Calculated properties

[N12-SX] potassium azide (KN3) (space group R-3m, No. 166): theoretical E_g = 5.5 eV
[r2SCAN meta-GGA] YAlSi (space group P-62m), (10-10) surface, 18.1 Å film: theoretical E_g = 0.0 eV
[r2SCAN meta-GGA] V5Ru6Zn (space group Cmmm), (010) surface, 6.3 Å film: theoretical E_g = 0.0 eV
[GGA-PBEsol] Fe2CoAl (space group F-43m), (110) surface, 6.0 Å film: theoretical E_g = 0.0 eV
[GGA-PBEsol] YHfCu4 (space group P4/mmm), (101) surface, 9.3 Å film: theoretical E_g = 0.0 eV
[DFT-LDA] CaYSeS(11-20) slab (space group R3m, No. 160), 4.0 Å thick layer: theoretical E_g = 0.0 eV
[HSE06 hybrid DFT] Ba3Zn2NiO6 (barium zinc nickel oxide) (space group C2, No. 5): theoretical E_g = 3.0 eV
[HISS] Rb3K2CuP2 (rubidium potassium copper phosphide) (space group R-3m, No. 166): theoretical E_g = 2.0 eV
[HSE06 hybrid DFT] PtPd8 (space group I4/mmm), (001) surface, 7.8 Å film: theoretical E_g = 0.0 eV
[HSE12s] intermetallic Au5Zn2Al2 (space group C2/m, No. 12): theoretical E_g = 0.0 eV
[r2SCAN+SOC] intermetallic Ba3CaMg (space group Cmcm, No. 63): theoretical E_g = 0.0 eV
[r2SCAN meta-GGA] VWGeSi3 (space group P4mm, No. 99): theoretical E_g = 0.0 eV
[BEEF-vdW] CoPt (space group R3m), (11-20) surface, 6.7 Å film: theoretical E_g = 0.0 eV [experimental value: bulk CoPt (P4/mmm): band gap 0 eV (metallic, no gap)]
[HSE06 hybrid DFT] RuNbO4 (ruthenium niobium oxide) (space group I41md, No. 109) (remark: doubtful): theoretical E_g = 1.3 eV
[HSE06 hybrid DFT] CaRh2GaGe (calcium rhodium gallium germanide) (space group I4mm, No. 107): theoretical E_g = 0.0 eV
[r2SCAN meta-GGA] Zr3CoGe2 (zirconium cobalt germanide) (space group Pnma, No. 62), (100) surface plane, 5.3 Å thick layer: theoretical E_g = 0.0 eV